{"formula": "reduced-density amorphous InGaZnO₄ (ρ = 5.53 g cm⁻³)", "case": "O atom (bonded to 1 In and 2 Ga at 1.80 to 2.17 Å), pristine, quenched model 5", "xc": "DFT-r2SCAN", "remark": "such values missed their lab check; a learned potential made the glass", "¹⁷O quadrupolar coupling constant C_Q [MHz]": 5.18, "quadrupolar asymmetry parameter η_Q": 0.70}
{"formula": "gallium zinc oxide (amorphous, 5 Ga per 1 Zn)", "case": "O atom (bonded to 2 Ga and 1 Zn; 3.04 Å from the defect) at an O vacancy holding two H (charge +2; as one H on metal and a hydroxyl; the missing O was bonded to 3 Ga; nearest metals Ga at 1.8 Å, Ga at 1.9 Å, Ga at 2.2 Å, Ga at 3.4 Å and Ga at 3.7 Å)", "xc": "DFT-r2SCAN", "remark": "such values missed their lab check; a learned potential made the glass", "¹⁷O quadrupolar coupling constant C_Q [MHz]": 4.46, "quadrupolar asymmetry parameter η_Q": 0.45}
{"formula": "amorphous mixed oxide of indium, gallium and zinc in the atomic proportions 2:2:1", "case": "O atom (bonded to 3 In and 1 Zn at 2.08 to 2.47 Å), pristine, quenched model 6", "xc": "LAK on r2SCAN geometries", "remark": "such values missed their lab check; a learned potential made the glass", "¹⁷O quadrupolar coupling constant C_Q [MHz]": 3.98}
{"formula": "amorphous In-Ga-Zn oxide (In:Ga:Zn = 3:1:1)", "case": "O atom (bonded to 3 In and 1 Ga; 3.09 Å from the defect) at an O vacancy holding one H (charge +1; as H on metal; the missing O was bonded to 3 In; nearest metals In at 2.1 Å, In at 2.1 Å, In at 2.1 Å, Ga at 3.5 Å and In at 3.8 Å)", "xc": "DFT-r2SCAN", "remark": "such values missed their lab check; a learned potential made the glass", "¹⁷O quadrupolar coupling constant C_Q [MHz]": -1.94, "quadrupolar asymmetry parameter η_Q": 0.85}